With G0W0@ωB97X-D3(BJ)//ωB97X-D3(BJ), we obtain for gaseous Sn(OEt)4 (name: tetraethoxotin) (remark: not checked against measurements) an electron binding energy of occupied level 14, numbered downward from the highest with degenerate levels taken together of 17.2 eV, an electron binding energy of occupied level 15, numbered downward from the highest with degenerate levels taken together of 20.2 eV, an electron binding energy of occupied level 16, numbered downward from the highest with degenerate levels taken together of 20.7 eV, an electron binding energy of occupied level 17, numbered downward from the highest with degenerate levels taken together of 23.9 eV and an electron binding energy of occupied level 18, numbered downward from the highest with degenerate levels taken together of 30.2 eV.
Calculations on gaseous SnF4(NMe3) (name: tetrafluoro(trimethylamine)tin) with G0W0@ωB97X-D3(BJ)//ωB97X-D3(BJ) (remark: not checked against measurements) yield an electron binding energy of occupied level 14, numbered downward from the highest with degenerate levels taken together of 18.9 eV, an electron binding energy of occupied level 15, numbered downward from the highest with degenerate levels taken together of 21.5 eV, an electron binding energy of occupied level 16, numbered downward from the highest with degenerate levels taken together of 24.5 eV, an electron binding energy of occupied level 17, numbered downward from the highest with degenerate levels taken together of 30.5 eV, an electron binding energy of occupied level 18, numbered downward from the highest with degenerate levels taken together of 35.1 eV and an electron binding energy of occupied level 19, numbered downward from the highest with degenerate levels taken together of 35.7 eV.
Calculations on gaseous ZnMe(hmds) (name: (bis(trimethylsilyl)amido)(methyl)zinc) with G0W0@ωB97X-D3(BJ)//ωB97X-D3(BJ) (remark: not checked against measurements) yield an electron binding energy of occupied level 14, numbered downward from the highest with degenerate levels taken together of 14.5 eV, an electron binding energy of occupied level 15, numbered downward from the highest with degenerate levels taken together of 14.9 eV, an electron binding energy of occupied level 16, numbered downward from the highest with degenerate levels taken together of 15.9 eV, an electron binding energy of occupied level 17, numbered downward from the highest with degenerate levels taken together of 16.6 eV, an electron binding energy of occupied level 18, numbered downward from the highest with degenerate levels taken together of 16.7 eV and an electron binding energy of occupied level 19, numbered downward from the highest with degenerate levels taken together of 17.0 eV.
With G0W0@ωB97X-D3(BJ)//ωB97X-D3(BJ), we obtain for gaseous AlCl2(hfac) (name: dichloro(hexafluoroacetylacetonato)aluminium) (remark: not checked against measurements) an electron binding energy of occupied level 14, numbered downward from the highest with degenerate levels taken together of 16.8 eV, an electron binding energy of occupied level 15, numbered downward from the highest with degenerate levels taken together of 17.2 eV, an electron binding energy of occupied level 16, numbered downward from the highest with degenerate levels taken together of 17.6 eV, an electron binding energy of occupied level 17, numbered downward from the highest with degenerate levels taken together of 17.8 eV, an electron binding energy of occupied level 18, numbered downward from the highest with degenerate levels taken together of 18.0 eV and an electron binding energy of occupied level 19, numbered downward from the highest with degenerate levels taken together of 18.9 eV.